* ilmenite-type CaSnO₃(011̄2) deposited on hexagonal CaTa₄O₁₁(101̄2): r2SCAN+rVV10 shortest distance across 1.86 Å